We ran r2SCAN with semicore states on an O atom (bonded to 3 In and 1 Ga at 2.04 to 2.17 Å) in amorphous InGaZnO4 (defect-free, quenched sample 6) (remark: such values missed their lab check; a learned potential made the glass) and found that its nuclear quadrupole coupling constant C_Q of ¹⁷O is 2.00 MHz.